compound  symmetry  theory  result
NaCdPO4  I-4  r2SCAN  frequency of the lowest Γ-point optical mode (negative values denote imaginary frequencies) 102.8 1/cm; one-third of the trace of the high-frequency dielectric tensor 2.455; polarization-averaged long-wavelength refractive index 1.567; optical birefringence (extraordinary minus ordinary) 0.001
Y3Fe2Zn  P4/mmm, #123  HISS  theoretical electronic band gap 0.00 eV